Crystal & System & Functional & Remark & Result \\
\hline
MoSe$_2$ (2H polytype, P63/mmc) containing 3.2×10²⁰ P atoms per cm³ on 1% of its Se lattice sites & bulk layered material, ordered neutral dopants, lattice constants fixed at pristine r2SCAN+rVV10 values, SOC neglected & LAK on r2SCAN+rVV10 geometries & not checked against measurements & energy of the conduction valley at 0.25 of the way from K to H relative to the band edge (undoped host) 0.172 eV; change on doping in the energy of the conduction valley at 0.25 of the way from K to H relative to the band edge -0.009 eV; depth of the valence valley at K below the valence band edge (undoped host) 0.315 eV; change on doping in the depth of the valence valley at K below the valence band edge 0.030 eV \\
2H-WS2 (P63/mmc) with Ru on 4.17% of the W sites (7.7×10²⁰ cm⁻³) & bulk layered crystal, periodic array of neutral dopants, at the undoped r2SCAN+rVV10 lattice, site symmetry mm2, no spin-orbit coupling & r2SCAN on r2SCAN+rVV10 geometries & not checked against measurements; another form is close in energy, and other methods may prefer it & energy of the conduction valley at 0.25 of the way from K to H relative to the band edge (undoped host) 0.169 eV; change on doping in the energy of the conduction valley at 0.25 of the way from K to H relative to the band edge -0.048 eV \\
WSe$_2$ (2H polytype, P63/mmc) containing 6.7×10²⁰ C atoms per cm³ on 2.08% of its Se lattice sites & bulk layered material, ordered neutral dopants, lattice constants fixed at pristine r2SCAN+rVV10 values, SOC neglected & r2SCAN on r2SCAN+rVV10 geometries & not checked against measurements & energy of the conduction valley at 0.25 of the way from K to H relative to the band edge (undoped host) 0.255 eV; change on doping in the energy of the conduction valley at 0.25 of the way from K to H relative to the band edge -0.101 eV; depth of the valence valley at K below the valence band edge (undoped host) 0.224 eV \\
2H-MoSe2 (P63/mmc) with S on 6.25% of the Se sites (2.0×10²¹ cm⁻³) & bulk layered crystal, periodic array of neutral dopants, at the undoped r2SCAN+rVV10 lattice, no spin-orbit coupling & LAK on r2SCAN+rVV10 geometries & not checked against measurements & energy of the conduction valley at 0.25 of the way from K to H relative to the band edge (undoped host) 0.172 eV; change on doping in the energy of the conduction valley at 0.25 of the way from K to H relative to the band edge -0.016 eV; depth of the valence valley at K below the valence band edge (undoped host) 0.315 eV; change on doping in the depth of the valence valley at K below the valence band edge 0.038 eV \\
MoSe$_2$ (2H polytype, P63/mmc) containing 6.7×10²⁰ S atoms per cm³ on 2.08% of its Se lattice sites & bulk layered material, ordered neutral dopants, lattice constants fixed at pristine r2SCAN+rVV10 values, SOC neglected & TASK on r2SCAN+rVV10 geometries & not checked against measurements & energy of the conduction valley at 0.25 of the way from K to H relative to the band edge (undoped host) 0.032 eV; change on doping in the energy of the conduction valley at 0.25 of the way from K to H relative to the band edge -0.020 eV; depth of the valence valley at K below the valence band edge (undoped host) 0.330 eV; change on doping in the depth of the valence valley at K below the valence band edge 0.013 eV \\
WSe$_2$ (2H polytype, P63/mmc) containing 6.7×10²⁰ Ru atoms per cm³ on 4.17% of its W lattice sites & layered bulk, q = 0 dopants in a periodic supercell, cell fixed at the host r2SCAN+rVV10 lattice, dopant site mm2, spin-orbit coupling not included & LAK on r2SCAN+rVV10 geometries & not checked against measurements; another form is close in energy, and other methods may prefer it & energy of the conduction valley at 0.25 of the way from K to H relative to the band edge (undoped host) 0.263 eV; change on doping in the energy of the conduction valley at 0.25 of the way from K to H relative to the band edge 0.035 eV; depth of the valence valley at K below the valence band edge (undoped host) 0.222 eV; change on doping in the depth of the valence valley at K below the valence band edge -0.035 eV \\
WSe$_2$ (2H polytype, P63/mmc) containing 3.2×10²⁰ N atoms per cm³ on 1% of its Se lattice sites & bulk layered material, ordered neutral dopants, lattice constants fixed at pristine r2SCAN+rVV10 values, SOC neglected & r2SCAN on r2SCAN+rVV10 geometries & not checked against measurements; its carriers are neither clearly free nor bound & energy of the conduction valley at 0.25 of the way from K to H relative to the band edge (undoped host) 0.256 eV; change on doping in the energy of the conduction valley at 0.25 of the way from K to H relative to the band edge -0.027 eV; depth of the valence valley at K below the valence band edge (undoped host) 0.224 eV \\